Simulation summary

At the r2SCAN-D4/SMD//B3LYP-D4 level, Ge–H bond oxidation by peracetic acid (PAA) in water for the Ge(SiH3)2F-H cluster model of SiGe (3 additional explicit water molecules, 1 M etchant, stepwise oxidation) (remark: this method missed its lab check) shows a ΔG of the reactant complex vs. separated reactants (25 °C) of 20.5 kJ/mol, a free energy ΔG of the reaction intermediate referenced to infinitely separated reactants (adduct, 25 °C) of 22.0 kJ/mol, a Gibbs energy of the second transition state relative to the separated reactants (Ge-O forms, H-O forms, Ge-H breaks and O-O breaks, 25 °C) of 60.9 kJ/mol and a Gibbs energy ΔG of the post-reactive complex relative to the reactants at infinite separation (25 °C) of -361.2 kJ/mol.
According to ωB97X-D3(BJ), the gas-phase oxidative addition RhCp(CO) + H2O → RhHCp(OH)(CO) has a product O-H distance for the bond that was broken of 2.44 angstrom, an O-H Mayer BO (cleaved bond, product) of 0.00, a Rh-O distance in the product (new bond) of 2.00 angstrom, a Rh–O Mayer bond order in the product (new bond) of 0.83, a Rh-H distance in the product (new bond) of 1.54 angstrom and a Rh–H Mayer bond order in the product (new bond) of 0.87.